Simulation summary

According to LDA on r2SCAN+rVV10 geometries, a short-circuited Pt(001)/PbTiO₃(001)/Pt(001) capacitor with a tetragonal P4mm film (monodomain ferroelectric of 17 cation planes with TiO₂ terminations, biaxially strained by -2%, fcc platinum epitaxially strained to it, atomically sharp interfaces) (remark: not checked against measurements) has an out-of-plane electric field in the film (negative if it opposes the polarization) of 0.7 MV/cm.
According to TASK on r2SCAN+rVV10 geometries, an IrAl(001)/PbTiO₃(001)/IrAl(001) capacitor (P4mm film, Ir-terminated electrodes) under short-circuit boundary conditions (16 cation planes thick, ending in TiO2 below and PbO above, CsCl-type IrAl strained to fit the film, abrupt single-domain model, polarized away from the top interface) (remark: not checked against measurements; the electrode is strained by up to 8.3%; carriers spilled into the film in r2SCAN+rVV10, so barriers and fields reflect a pinned band edge, not the interface) has an out-of-plane electric field in the film (negative if it opposes the polarization) of -3.5 MV/cm.
At the LDA on r2SCAN+rVV10 geometries level, a zero-bias MIM junction of FE Hf₀.₅Zr₀.₅O₂(001) (Pca2_1) with Mo(110) on both sides (8 cation planes thick, ordered alloy, bcc Mo strained to fit the film, abrupt single-domain model, polarization counted from cubic fluorite, with 1/6 O removed for each outermost cation at its top interface, polarized toward the top interface) (remark: not checked against measurements) shows an out-of-plane electric field in the film (negative if it opposes the polarization) of -0.8 MV/cm.
According to RPBE on r2SCAN+rVV10 geometries, a short-circuited Ag(001)/PbTiO₃(001)/Ag(001) capacitor with a tetragonal P4mm film (17 cation planes thick, ending in PbO, fcc Ag strained to fit the film, abrupt single-domain model) (remark: not checked against measurements; the electrode is strained by up to 5.0%; sensitive to the k-mesh; a band edge is near the Fermi level in r2SCAN+rVV10, so carriers may spill into the film) has an out-of-plane electric field in the film (negative if it opposes the polarization) of -4.2 MV/cm.
According to PBEsol on r2SCAN+rVV10 geometries, a shorted capacitor of polar (Pca21) Hf0.5Zr0.5O2 (001) between W(110) electrodes (8 cation planes thick, ordered alloy, bcc W strained to fit the film, abrupt single-domain model, polarization counted from cubic fluorite, with Ta in place of all the outermost cations and 1/2 O added for each outermost cation at its top interface, polarized toward the top interface) (remark: not checked against measurements) has an out-of-plane electric field in the film (negative if it opposes the polarization) of -1.8 MV/cm.
According to TASK on r2SCAN+rVV10 geometries, a shorted capacitor of wurtzite AlN (0001) between SrO-ended SrRuO3(001) electrodes (8 cation planes thick, cubic perovskite SrRuO3 strained to fit the film, abrupt single-domain model) (remark: not checked against measurements; an electrode reconstructed; carriers spilled into the film in r2SCAN+rVV10, so barriers and fields reflect a pinned band edge, not the interface) has an out-of-plane electric field in the film (negative if it opposes the polarization) of -32.1 MV/cm.
At the PBEsol on r2SCAN+rVV10 geometries level, a short-circuited V(001)/BaTiO₃(001)/V(001) capacitor with a tetragonal P4mm film (16 cation planes thick, ending in TiO2 below and BaO above, bcc V strained to fit the film, abrupt single-domain model, polarized away from the top interface) (remark: not checked against measurements; the electrode is strained by up to 5.9%; carriers spilled into the film in r2SCAN+rVV10, so barriers and fields reflect a pinned band edge, not the interface) shows an out-of-plane electric field in the film (negative if it opposes the polarization) of 1.2 MV/cm.
At the r2SCAN+rVV10 level, a shorted capacitor of tetragonal (P4mm) PbTiO3 (001) between MoO2-ended SrMoO3(001) electrodes (17 cation planes thick, ending in PbO, cubic perovskite SrMoO3 strained to fit the film, abrupt single-domain model) (remark: not checked against measurements; sensitive to the k-mesh; carriers spilled into the film in r2SCAN+rVV10, so barriers and fields reflect a pinned band edge, not the interface) shows an out-of-plane electric field in the film (negative if it opposes the polarization) of -2.8 MV/cm.
According to PBEsol on r2SCAN+rVV10 geometries, a (001)-oriented SrRuO₃/P4mm-PbTiO₃/SrRuO₃ heterostructure with SrO-terminated electrodes under short-circuit boundary conditions (25-cation-layer film, TiO₂ termination, SrRuO₃ (cubic perovskite) strained to the film lattice, abrupt monodomain model) (remark: not checked against measurements; sensitive to spin; carriers spilled into the film in r2SCAN+rVV10, so barriers and fields reflect a pinned band edge, not the interface) has an out-of-plane electric field in the film (negative if it opposes the polarization) of -3.4 MV/cm.
According to PBEsol on r2SCAN+rVV10 geometries, a zero-bias MIM junction of FE Hf₀.₅Zr₀.₅O₂(111) (Pca2_1) with Ru(0001) on both sides (6 cation planes thick, ordered alloy, hcp Ru strained to fit the film, abrupt single-domain model, polarization counted from cubic fluorite, with 1/2 O removed for each outermost cation at its top interface, polarized away from the top interface) (remark: not checked against measurements) has an out-of-plane electric field in the film (negative if it opposes the polarization) of 2.5 MV/cm.
At the TASK on r2SCAN+rVV10 geometries level, a wurtzite-phase Al₀.₆₇Sc₀.₃₃N(0001) layer between two platinum (111) contacts held at the same potential (6-cation-layer monodomain film, zigzag-chain ordering of the minority cation, abrupt interfaces, face-centered cubic platinum strained to match) (remark: not checked against measurements; the film is so thin that its interfaces distort its middle) shows an out-of-plane electric field in the film (negative if it opposes the polarization) of 1.8 MV/cm.
At the PBEsol on r2SCAN+rVV10 geometries level, a shorted capacitor of wurtzite Al0.67Sc0.33N (0001) between Al(111) electrodes (8 cation planes thick, ordered alloy with zigzag chains of the rarer cation, fcc Al strained to fit the film, abrupt single-domain model) (remark: not checked against measurements; an electrode reconstructed) shows an out-of-plane electric field in the film (negative if it opposes the polarization) of 0.8 MV/cm.